Calculated properties

Compound, Space group, Theory, Bulk modulus [GPa]
CuMg2InSe4, Pmn21, r2SCAN, 54
LiNi2Ga, I4/mmm, r2SCAN, 136
YIn₃Se₆, "R3, No. 146", r2SCAN, 65
Ba₅Al₂Sb₆, "Pbam, No. 55", r²SCAN+rVV10, 35
UBr3F, C2/m, r²SCAN+rVV10, 14
AgMg2GaTe4, I-42m, r²SCAN+rVV10, 43
Li₃TlCl₆, "C2/m, No. 12", r2SCAN, 20
InAl₂Sb₃, "Cc, No. 9", r²SCAN+rVV10, 54
BaMg₃In₉, "C2/m, No. 12", r2SCAN, 40
Bi₂AsSe₂, "C2/m, No. 12", r²SCAN+D4, 33
Sc₂Ni₂Ge, "C2/c, No. 15", r2SCAN, 123
LaYAu₃, "Cmcm, No. 63", r2SCAN, 84
Ca2MnWO6, P21/c, r²SCAN+U, 145
Ba₇SnW₁₆O₄₈, "Cm, No. 8", r2SCAN, 93
Sr₁₆MnV₇O₃₂, "C2/m, No. 12", r²SCAN+U, 134
Cd₂ZnS₃, "Imm2, No. 44", r2SCAN, 66